Simulation summary

Cs$_{2}$PdSe$_{2}$ (space group Immm) / r²SCAN+rVV10 / ω$_{max}$(Γ) without LO-TO splitting: 230 cm^-1 / dS/dΩ of the strongest Raman line with ω > 50 cm⁻¹: 538.6 10⁻⁹ per cm and steradian / total Raman efficiency S$_{tot}$ for shifts above 50 cm⁻¹ without LO lines: 1447.9 10⁻⁹ per cm and steradian / Raman peak area ratio A$_{strongest}$/A$_{total}$ for non-LO modes above 50 cm⁻¹: 37 %
AgCO$_{2}$ (space group P2$_{1}$/c) / r²SCAN+rVV10 / mass density: 5.42 g/cm^3 / ΔE vs. competing phases: 177 meV/atom / atomization energy per atom: 5.01 eV per atom
BaAlGe (space group P6$_{3}$/mmc) / rev-vdW-DF2 / net magnetization: 0.00 Bohr magnetons per atom
Mg$_{2}$ScSbO$_{6}$ (space group R3) / DFT (r2SCAN) / net magnetization: 0.00 Bohr magnetons per atom